DFT results

crystal	space group	theory	E_form [eV atom⁻¹]
Li3NiO3	Pnnm	r2SCAN+U	-1.69
calcium indium antimonide CaInSb	P4/nmm	vdW-DF-cx	-0.56
intermetallic Nb₂TcOs	Fm3̄m	revTPSS	-0.27
Na3BS3	C2/c	r2SCAN meta-GGA	-1.13
ScHf4NbSi4	P4/m	r2SCAN meta-GGA	-0.82
barium cerium manganese oxide Ba₂CeMnO₅	Imma	r2SCAN+U	-3.02
NaCdAs	F-43m	r2SCAN meta-GGA	-0.48
intermetallic MgFe₄Al	F4̄3m	r2SCAN meta-GGA	0.06